Crystal	Space group	Method	Volume per atom [A^3/atom]
BaSnS3	#62	r2SCAN+rVV10	24.4
chalcopyrite magnesium silicon nitride	-	r2SCAN	10.6
In2SnS5	P-1	r2SCAN+rVV10	23.9
Be3SiB2	#137	r2SCAN	8.6
Ba2Mn2NiZn4Ge3As2	#139	r2SCAN	20.4
TbOsO4	#14	r2SCAN	12.2
LiBiS2	#58	r2SCAN+rVV10	21.6
ordered SnSe0.5S0.5	#11	r2SCAN+rVV10	25.8